rev-vdW-DF2 gives BaIBr (P3m1) an enthalpy of formation of -1.98 eV atom⁻¹. DFT-r2SCAN gives Lu2CI (#194) a bulk modulus K of 79 GPa. DFT-r2SCAN gives Mg5N2S2 (#164) a cell volume per atom of 15.8 Å³ per atom. r2SCAN+rVV10 predicts that Ba2OI2 (#72) has a total magnetic moment per atom of 0.00 μB per atom. DFT-PBE predicts that CaGd3SbO4 (#8) has a total magnetic moment per atom of 0.00 μB per atom. DFT-PBE predicts that CrNi (#123) has a site magnetic moment (max.) of 1.80 μ_B, a saturation magnetic polarisation Js of 0.00 T, an absolute DOS spin polarization at EF of 0.0 % and a ferromagnetic stabilization energy relative to the lowest competing magnetic order of -89 meV per magnetic atom. DFT-r2SCAN gives TlZrTe2 (#194) a total magnetic moment per atom of 0.00 μB per atom. DFT-r2SCAN gives NaNbO3 (Pmc21) an enthalpy of formation of -2.74 eV atom⁻¹. Measurements on NaNbO3 (Pbcm) find a formation enthalpy of -1315.9 kJ/mol (298 K).